Simulation summary

Rh adatom at a close-packed Mo(110) step by r2SCAN+rVV10 (remark: the slab's magnetism may be an artefact) => first-neighbour Mo distance at the step foot 2.47 Å, Bader charge at the foot of the step -0.74 e, Hirshfeld spin moment, absolute value, at the step's foot 0.00 μB